DFT results

Mo2SiP [No. 187] was studied in PBEsol, where its intrinsic resistivity at 300 K equals 16.9 μΩ-cm. Within PBEsol, Ta3Sb [No. 223] is found to have a lowest zone-center optical phonon frequency (negative if imaginary) of 89.27 cm-1, an electron-phonon coupling constant λ of 0.326 and an electronic mean free path ℓ at 300 K of 6.354 nm. Within PET-OMat-S (machine-learned potential), SrSn2P2 [No. 164] (remark: doubtful: the cell is unstable against strain in DFT) is found to have an elastic stiffness constant C11 of 50.63 GPa, an elastic stiffness constant C12 of 60.88 GPa, an elastic stiffness constant C13 of 16.49 GPa, an elastic stiffness constant C33 of 70.02 GPa and an elastic stiffness constant C44 of 17.64 GPa. GaAlP2 [No. 115] was studied in SevenNet-0 (machine-learned potential), where its V/N equals 20.9 Å^3/atom.